Computed values

1. SiO2(10-10) (α-quartz) hydroxylated with 7.6 vicinal silanols per nm², surface O atom (bonded to Si, and to In of the adsorbate; accepting an H bond from O; 0.3 Å below the adsorbate-free surface's top heavy atom) beside the adsorbed product of the step O-H* + InMe3 → O-InMe2* + CH4, coverage 0.76 per nm²: r²SCAN+rVV10 (remark: the product may have lower forms) bond length d(O-Si) 1.59 Å, distance from surface O to the bonded In atom of the adsorbate 2.14 Å, hydrogen-bond distance to the H of the donor O–H group 1.59 Å